Q: What does PBE give for BaW<sub>2</sub>P<sub>2</sub> [Amm2, orthorhombic]?
A: The theoretical bandgap energy is 0.00 eV.

Q: What does PBEsol give for La<sub>2</sub>Ni<sub>2</sub>I [P6<sub>3</sub>/mmc, hexagonal]?
A: The highest zone-centre vibrational wavenumber excluding the longitudinal-optical (LO) shift is 236 cm-1.